niobium bismuth antimonide Nb6BiSb (Pm-3, cubic), applied [001]–[110] shear of +4.5% by r²SCAN => near-Fermi-level density of states (DOS, window half-width ≈ 0.2 eV) 0.426 states/eV per atom, strain energy per atom 8.081 meV per atom, shear stress component 3.005 GPa
NbSSe, sheet, uniaxially strained in-plane by +4.5%, normal to a shortest lattice vector, remaining dimensions unchanged by LDA => near-Fermi-level density of states (DOS, window half-width ≈ 0.2 eV) 0.927 states/eV per atom, strain energy per atom 19.34 meV per atom, uniaxial stress as force per unit width (positive for tension) 4.307 N/m
W2Cu intermetallic (Fm-3m, cubic) by EAM (force field) => arithmetic mean of the Voigt and Reuss shear moduli 42.47 GPa, polycrystalline Young's modulus (Hill) 118.8 GPa, elastic stiffness constant C11 252.9 GPa, elastic stiffness constant C12 168.7 GPa, elastic stiffness constant C44 42.71 GPa, Voigt-Reuss-Hill Poisson ratio ν_VRH 0.399
Se (elemental selenium) (C2/m, monoclinic) by r²SCAN => minimum first-shell distance around Se 2.617 Å, distance from Se to its farthest first-shell neighbor 3.138 Å
SnGe2Sb2S6 (R3m) by optB88-vdW (remark: doubtful: the reference from which the result counts may be unsound) => formation energy from the elements -0.38 eV/atom
Ag3Cl2Br (Immm) by GFN1-xTB (tight binding) => m_e* 0.70 m0
zinc carbide Zn2C (Fm-3m, cubic) by LDA => incompressibility 163 GPa
Ta2PtCu intermetallic (P4/mmm, tetragonal) by EAM (force field) (remark: doubtful: it relaxed to a cell whose proportions differ from the given one's by over 8%) => mean atomic volume 15.9 Å3/atom
Sc2MnS4Cl2 (I4/mmm, tetragonal), applied [110]–[001] shear of +2.25% by LDA (remark: doubtful: the average over energy may be far from the value at the Fermi level itself, and can even change the other way) => spin polarization around the Fermi energy 85.78 %
Cd3SSe2 (Cm, monoclinic), -1.5% uniaxial strain parallel to [001] by r²SCAN => reciprocal of the direction-averaged inverse hole effective mass 0.337 m0, strain energy per atom 1.249 meV per atom, uniaxial stress (+ tensile, − compressive) -0.861 GPa
y-YPS by r²SCAN => reciprocal of the direction-averaged inverse hole effective mass 4.150 m0
rocksalt lithium bromide (Fm-3m, cubic), P = 15 GPa by GGA-PBEsol => lattice constant a 4.929 Å, ρ 4.818 g/cm3, average nearest-neighbor distance 2.464 Å, minimum first-shell distance around Li 2.464 Å, distance from Li to its farthest first-shell neighbor 2.464 Å, volume change -24.38 %; vs lab value: LiBr (Fm-3m) at ambient pressure: density = 3.5 g/cm³ (293 K); LiBr (rock-salt, Fm-3m) at ambient pressure: a = 5.5 Å (powder X-ray diffraction)
AsSbSe3, sheet by SevenNet-l3i5 (machine-learned potential) (remark: without LO-TO splitting) => highest-frequency Γ mode without LO–TO splitting 239 1/cm
ZnCdCu4Si2Se8 (Pm, monoclinic) by HSE => calculated electronic band gap 1.64 eV
ordered Cd3P0.5As1.5 (R-3m, rhombohedral) by SevenNet-0 (machine-learned potential) => elastic stiffness constant C44 13.48 GPa
TaWGa6 intermetallic (C2/m, monoclinic) by r²SCAN => near-Fermi-level density of states (DOS, window half-width ≈ 0.2 eV) 0.384 states/eV per atom